Simulation summary

amorphous HfO2 surface at a coverage of 6.7 F atoms per nm², surface Hf atom (bonded to 5 O and F, and to Cl of the adsorbate; 3.4 Å below the adsorbate-free surface's top heavy atom) beside intact adsorbed TaCl5, adsorbate coverage of 0.84 per nm² by r2SCAN+rVV10 (remark: one small patch, and a learned potential made the glass; the surface is metastable, as it has a lower form) -> d_min(Hf–O) 1.96 angstrom, longest Hf-O bond distance 2.39 angstrom, Hf–F bond length 2.21 angstrom, bond length between surface Hf and adsorbate Cl 2.74 angstrom